[HSE06 on r2SCAN geometries] In-Ga-Zn oxide (amorphous, 1:2:1 metal atomic ratio), O atom (bonded to 1 In, 1 Ga and 2 Zn; 3.83 Å from the defect) at interstitial H (charge -1; as a hydroxyl; nearest metals Zn at 2.3 Å, Zn at 2.4 Å, Ga at 2.5 Å, In at 2.7 Å and In at 3.0 Å) (remark: such values missed their lab check; a learned potential made the glass; metals trap two of the electrons, and in HSE06 such forms are almost never as stable as charge +1): ¹⁷O NMR quadrupolar coupling parameter C_Q = 3.76 MHz
[r2SCAN + Boltzmann transport with a constant mean free path] Nb₂CAs MAX phase, geometry optimized at the r²SCAN level (remark: this method missed its lab check): apparent charge-carrier density from the modulus of the mean Hall constant at 295 K = 6.88 ×10²² cm⁻³, Hall mobility at 295 K divided by the mean free path in nm = 0.716 cm2/V·s
[PBEsol ΔSCF on r2SCAN geometries] wurtzite ZnO (P63mc), vanadium (V, which isn't a vacancy) on Zn's site, charge +3, atom: Zn with 4 O at 1.92 to 2.23 Å, 3.3 Å from the defect (remark: such values missed their lab check, which had only other elements): Zn 2p core-level shift relative to the perfect crystal = 1.43 eV
[PBE0-D3(BJ)/SMD//B3LYP-D4 with no outer waters and a literature proton hydration energy] acid ionization of [Ru(C₃H₄N₂)(H₂O)₅]³⁺ in water to H⁺ and the conjugate base [Ru(C₃H₄N₂)(OH)(H₂O)₄]²⁺, ligand, in any protonation state: pyrazole (remark: the same calculation in ωB97M-V/SMD missed its lab check; the method's mean absolute error on like measurements is 4.1 log units): acidity constant pK_a at 25 °C = -3.7
[optB86b-vdW on r2SCAN geometries] MoSi2 (I4/mmm), dissolved Ta, rich limits set by the pure elements or spontaneous vacancies, ignoring other compounds (remark: the same calculation in r2SCAN missed its lab check; may not be converged with the cell's size; this route is in doubt): equilibrium activation energy Q for diffusion via Mo vacancies in the Mo-rich limit, measured from its lowest-energy site = 9.59 eV, equilibrium activation energy Q for diffusion via Mo vacancies in the Si-rich limit, measured from its lowest-energy site = 8.21 eV
[rev-vdW-DF2] the reaction C2H2* → CHC* + H* on Al-terminated θ-CuAl2(001) precovered with 13.7 O per nm², 1.46 nm² cell (remark: this method missed its lab check on clean surfaces' barriers; the layer has a lower arrangement that the search missed; the surface itself rearranges; counts from the reactant's rearranged layer; may include a further rebuilding of the surface): apparent activation barrier, referenced to the gas-phase reactant = 0.61 eV, TS energy shift, covered minus clean surface, gas-referenced = 1.26 eV
[r2SCAN on r2SCAN+rVV10 geometries] Sc_Al–V_N complex at the 180° (213̄0) domain wall in wurtzite AlN, IDB* model, kink interval 2½ cells, step mechanism: kink motion, charge: +1, sites: (0.333, 0.667, 0) and (0.667, 0.333, 0) in nonpolar parent cell coordinates, wall area per defect: 82 Å² (remark: not checked against measurements; uncorrected for its images' field, which can attract the wall): defect binding energy at the domain wall, where positive values favor binding = 0.370 eV, abs(E_domain 1 − E_domain 2) of the defect = 0.000 eV
[r2SCAN+rVV10] a free-standing (111) film of 10 cation layers cut from monoclinic (P21/c) ZrO2, bare (remark: not checked against measurements): surface energy per unit area (mean of both faces) = 1.6 J m-2, energy measured from that of the bulk P21/c monoclinic structure = 241.3 meV per cation, absolute electrostatic potential energy difference between the vacuum regions on either side of the slab = 0.00 eV
[HSE06] SiO₂ on (11̄00) 4H-SiC, O atom (bonded to 1 H at 0.98 Å and 1 Si at 1.61 Å with an angle of 109°; bonded to the added H; 1.3 Å into the amorphous SiO2 from the interface) at interstitial H (charge -1; 0.6 Å into the amorphous SiO2 from the interface) in a stack (remark: one small model of the interface; the H stays a proton, with its electrons on the stack's own atoms): IAO atomic charge of oxygen in the electronic ground state = -0.84 e
[r2SCAN ΔSCF] amorphous Al2O3 between TiN(001) electrodes with 5.2 more O per nm², N atom (bonded to 4 Ti at 1.96 to 2.05 Å; 4.7 Å from the defect's centre; in the electrode's outer plane) at Al on Ti's site (2.0 Å into the amorphous Al2O3 from the electrode's outer plane) in a stack (remark: atoms' shifts narrowly missed their lab check; one small model of the interface; the stack has a lower, rebuilt form; includes a wider rearrangement of the stack; atoms move off their sites): N 1s core-level shift relative to the same atom in the defect-free structure = -0.29 eV
[LAK on r2SCAN geometries] amorphous InGaZnO4 (cooled at 270 K/ps), In atom (bonded to 4 O; 3.71 Å from the defect) at an O vacancy (charge +2; the missing O was bonded to 1 In, 2 Ga and 1 Zn; nearest metals Ga at 2.1 Å, In at 2.2 Å, Ga at 2.3 Å, Zn at 2.4 Å and Ga at 3.6 Å) (remark: such values missed their lab check, which had only other elements; a learned potential made the glass): ¹¹⁵In NMR quadrupolar coupling parameter C_Q = 211 MHz
[HSE06 + a hydrogenic model with r2SCAN's band mass] rhombohedral diantimony tritelluride (R3̄m, rhombohedral), point defect Hf_Sb (remark: an unsure finite-size correction; spin-orbit coupling matters here, and is left out; less sure for a partly filled d or f shell; this method missed its lab check): donor level (+/0) above E_v = 0.43 eV, donor level (+/0) below E_c = 0.00 eV
[PBEsol] monoclinic Hf₀.₅Zr₀.₅O₂ (P21/c) with La on 6.25% of its metal sites, 1.56% of its O sites vacant as charge compensation and an extra 3.12% vacant without it, zero pressure, one Hf₁₅Zr₁₅La₂O₆₁ SQS (remark: not checked against measurements): short lattice constant of the pseudocubic cell = 5.118 Å, intermediate pseudocubic lattice parameter = 5.229 Å, longest pseudocubic axis = 5.278 Å
[r²SCAN] polar orthorhombic (Pca21) Hf₀.₅Zr₀.₅O₂ with Yb on 18.8% of the cation sites and compensating vacancies on 4.69% of the O sites, zero stress, single Hf₁₃Zr₁₃Yb₆O₆₁ SQS, single domain, axis 1 ∥ long axis, axis 3 ∥ P (fluorite reference) (remark: not checked against measurements; the polar phase is strongly distorted): C44 = 70 GPa, C55 = 60 GPa, C66 = 85 GPa
[HSE06] carbon (C) (Fd3̄m, cubic), point defect Mg_C, charge +1, spin 3/2, about Td symmetry, nucleus: C with 4 C at 1.52 to 1.55 Å, 2.31 Å from the atom with the most spin, mean of 12 alike: isotropic ¹³C hyperfine coupling constant = 9.20 MHz, b(¹³C) (where A∥ = a + 2b) = 1.94 MHz, net spin within the atom's Voronoi cell = 0.041 electrons, atomic s spin population ρ_s (PAW sphere) = 0.005 electrons, p-orbital spin population in the atom's PAW sphere = 0.028 electrons
[r2SCAN+rVV10] one Sr atom on free-standing pristine monolayer 1T-SnS2, where it lands, in a periodic sheet of 48 atoms: HOMO energy relative to the vacuum level on the atom's side = -4.77 eV, LUMO level, with the atom-side vacuum level as zero = -3.94 eV
[LC-ωPBE-D3(BJ)/SMD//B3LYP-D4] Si(SiH₃)F₂-SiH₃ + HO₂⁻ reaction in water (Si–Si bond oxidation, silicon cluster model), stepwise oxidative pathway, 1 M etchant, 3 added explicit waters (remark: this method missed its lab check): reactant-complex free energy at 25 °C, referenced to the free reactants = 22.0 kJ mol⁻¹, free energy of intermediate 1 (adduct) at 25 °C with respect to the separated reactants = 9.3 kJ mol⁻¹, Gibbs energy of the second transition state relative to the separated reactants (Si-O forms and Si-O breaks, 25 °C) = 14.4 kJ/mol, Gibbs energy of the second intermediate relative to the separated reactants (with the bond whole, 25 °C) = 13.8 kJ/mol, Gibbs energy of the third transition state relative to the separated reactants (Si-O forms and Si-O breaks, 25 °C) = 23.5 kJ/mol, Gibbs free energy change for forming the third intermediate (adduct) from the isolated reactants at 25 °C = -40.8 kJ mol⁻¹
[ωB97M-V//PBE0-D3(BJ)] gas-phase reaction BH2(NHMe) → BH3 + HN=CH2 (remark: not checked against measurements; the saddle lies below the separated products): enthalpy of activation at 298 K (one step) = 236.8 kJ mol⁻¹, ΔG‡ (298 K, 1 bar), one step = 237 kJ mol⁻¹, ΔG‡ (500 K, 1 bar), one step = 237 kJ mol⁻¹, ΔG‡ (700 K, 1 bar), one step = 237 kJ mol⁻¹
[optB88-vdW//rev-vdW-DF2] CH₃CCH₂(a) → CH₃CCH(a) + H(a) on NiSi(111)-Ni/Si (remark: not checked against measurements): ΔE of reaction with adsorbates at infinite separation = 0.17 eV
[PBE0-D3(BJ)] gaseous Fe(acnac)2, acnac: 4-methylamino-3-penten-2-onato: central-atom-to-ligand Fe-N distance = 2.015 Å, central-atom-to-ligand Fe-O distance = 1.933 Å, intrinsic atomic orbital partial charge on the central iron = 1.35 e, central-atom Fe charge from Bader charge analysis = 1.44 e
[r2SCAN-D4//ωB97X-D3(BJ)] the gas-phase dissociative ionization e⁻ + MoCl3(PMe3)2 → MoCl3(PMe3)⁺ + PMe3 + 2 e⁻ (remark: not checked against measurements): E_th (thermochemical, 0 K) = 7.83 eV
[RPBE//r2SCAN+rVV10] a-SiO₂ with 4.1 OH/nm², reaction O-H* + SiH2(NHtBu)2 → O-SiH2(NHtBu)* + tBuNH2 (first ligand exchange), 1.45 nm² surface cell (remark: not checked against measurements; one patch of a glass that a learned potential made): precursor-state adsorption energy before reaction (negative = bound) = 0.27 eV, energy of reaction between isolated reactants and isolated products = -0.69 eV, reaction energy from separated reactants to separated products, best site found = -0.79 eV, reaction energy from separated reactants to adsorbed products, before desorption = -0.30 eV, E_des of the gaseous product = -0.38 eV
[B3LYP-D4/C-PCM] solute GeH(SiH₃)F-SiH₃ in liquid H2O, starting species, no attack yet on the dash-marked bond: germanium–silicon separation along the bond to the leaving group = 2.400 Å
[r2SCAN on r2SCAN+rVV10 geometries] amorphous SiOCN containing 11 atomic percent hydrogen (modeled as Si₄₀O₄₀N₁₈C₁₀H₁₄), one CO molecule, at one cell's bottleneck, in a ring of 11 Si, 1 C, 3 N and 7 O atoms, centred 2.24 Å from the nearest atom of the undisturbed glass, closest contact C to H 2.34 Å (remark: not checked against measurements; the glass is a bond-switching model; for the intact gas, which may also react with the glass): activation energy for permeation, from the gas phase to the top of the easiest path through the glass = 0.33 eV, migration energy E_m (deepest site to the peak of the lowest-barrier path across the glass) = 0.47 eV